First-principles data

Task: estimate the optB86b-vdW result for a two-dimensional crystal of TaZrHfSe6 [Cm, No. 8] (2-layer stack).
Answer: near-Fermi-level density of states (DOS, window half-width ≈ 0.2 eV) 0.327 states/eV per atom

Task: estimate the optB88-vdW result for a Pb3Sr2(100) slab [P4/mbm, No. 127] (8.4 Å thick layer).
Answer: near-Fermi-level density of states (DOS, window half-width ≈ 0.2 eV) 0.694 states/eV per atom